DFT-HSE06 gives an O dangling bond (backed by one Si) with added H near the interface of SiO2 on the polar faces of 4H-SiC (3.3 Å into the amorphous SiO2 from interface 1, the Si face, (0001), of 4H-SiC against SiO2) (remark: one site in one model; shallow levels aren't counted; a lower structure may be missing) a thermodynamically stable charge state over the entire 4H-SiC band gap of 0.00 e.